crystal, space group, case, method, remark, result
"NiSi(010) (clean surface, Pnma indexing, b = shortest axis)", -, "Br atom (bonded to Si; one of 3 alike) of intact adsorbed SiBr4, 0.89 nm⁻² coverage", r2SCAN+rVV10, "the thin slab distorts; the surface is metastable, as it has a lower form; at best metastable, as a reacted form is lower", interatomic distance between bonded Br and Si atoms 2.19 Å; height relative to the topmost heavy atom of the surface before adsorption 5.8 Å
"silicon dangling-bond defect with one germanium, one oxygen and one silicon neighbor close to the interface of SiO2 on Si0.5Ge0.5(001) strained to the silicon lattice constant", -, "0.7 Å into the Si0.5Ge0.5 from interface 2, total charge 0, reaction: Si• + H2 → Si-H + H", RPBE, "one path at one site in one model; the released atom ends up bonded, not free; the same calculation in HSE06 missed its lab check", forward reaction barrier 0.33 eV
a-SiO2 with 4.1 surface OH sites per nm², -, "band of the Si-O stretch of OH bonded to Si (mixed with the motion of the slab's own bonds; the higher in wavenumber of 2 such; one mode per cell) at the reacting site before the step O-H* + Si2Cl6 → O-Si(SiCl3)Cl2* + HCl (SiCl3 = trichlorosilyl), A_cell = 1.5 nm²", r2SCAN+rVV10, "such values missed their lab check in r2SCAN+rVV10; one small patch, and a learned potential made the glass", ν̃_harm 964 cm⁻¹; ω_harm (D in place of H) 944 cm⁻¹
gas-phase reaction [La(OSiMe3)3]2 → 2 La(OSiMe3)3, -, -, ωB97M-V//PBE0-D3(BJ), not checked against measurements, dissociation enthalpy (T = 298 K) 258.5 kJ mol⁻¹; Gibbs energy change on reaction at 298 K and 1 bar 191 kJ mol⁻¹; Gibbs energy change on reaction at 500 K and 1 bar 142 kJ mol⁻¹; Gibbs energy change on reaction at 700 K and 1 bar 94 kJ mol⁻¹
a shorted capacitor of tetragonal (P42/nmc) HfO2 (100) between W(110) electrodes, -, "8 cation planes thick, clamped to the polar phase's lattice, pseudocubic indices, fourfold axis in the plane along the polar phase's long axis, bcc W strained to fit the film, abrupt single-domain model", PBEsol on r2SCAN+rVV10 geometries, not checked against measurements, strength of the electric field in the film perpendicular to its plane 0.1 MV/cm
"p(2×1)-O/Mo(110) (0.5 ML, threefold hollow)", -, "surface O atom (bonded to 3 Mo, and to Si of the adsorbate; 0.3 Å above the adsorbate-free surface's top heavy atom; one of 2 alike) beside reacted SiH2I2 (split into SiH2 (on O) and 2 × I (on Mo)), 0.89 nm⁻² coverage", RPBE ΔSCF on r2SCAN+rVV10 geometries, "its lab check passed, but had no case like this; other products may be lower", O 1s core-level binding energy relative to E_F (calibrated against one experimental peak) 531.50 eV
cubic ruthenium aluminide, Pm-3m, "freestanding nanowire (growth direction [111], diameter 1.56 nm), 74 atoms/cell, cell formula Al37Ru37, 300 K, I ∥ wire axis", RPBE on rescaled r2SCAN geometries, not checked against measurements; functionals differ widely on its moments; the k-mesh may miscount a channel, ballistic conductance G_b 12.4 G₀; ballistic conductance per unit area 0.493 ×10¹⁵ S/m²; bulk-normalized ballistic conductance per area 0.365; conductivity normalised by its bulk value at the same constant τ 0.129; relative contribution of the majority spin channel to the total ballistic conductance 47 %
TS geometry for migration of atomic hydrogen into the RhAl(110) surface terminated by both Al and Rh, -, "H areal density 1.3 nm⁻², path endpoints: lowest-energy sites on the surface and up to 2.15 Å below it", rev-vdW-DF2, -, largest shift in a host atom's position 0.27 Å; host deformation energy 0.33 eV
cubic Ir3Nb, Pm-3m, structure optimized with r2SCAN, r2SCAN + Boltzmann transport with a constant mean free path, "this method missed its lab check; the bands' parts of the mean Hall coefficient nearly cancel, so unequal scattering could change even its sign", apparent carrier conc. n_Hall at 295 K (from magnitude of avg. R_H) 8.51 ×10²² cm⁻³; μ_H(295 K) per nm of mean free path 0.580 cm2/V·s
reaction [Ga(NH2OH)(H2O)5]³⁺ ⇌ [Ga(NH2OH)(OH)(H2O)4]²⁺ + H⁺ in aqueous solution, -, "ligand, in any protonation state: hydroxylamine", LC-ωPBE-D3(BJ)/SMD//B3LYP-D4 with no outer waters and a literature proton hydration energy, the same calculation in ωB97M-V/SMD missed its lab check; the method's mean absolute error on like measurements is 4.1 log units, pKa (25 °C) -1.8
atomic O adsorbed on bare α-MoO3(010), -, adsorbate density 0.77 nm^-2, r2SCAN+rVV10, not checked against measurements, adsorbate binding energy E_b (more negative = stronger binding) -2.08 eV; E_ad referenced to 0.5 O2 0.75 eV
reaction SiCH3* + H* → CH4* + Si* on Co/Si-terminated CoSi(100), -, -, r2SCAN+rVV10//rev-vdW-DF2, not checked against measurements; the slab's lower magnetic state isn't used, energy of reaction with all species adsorbed separately 0.14 eV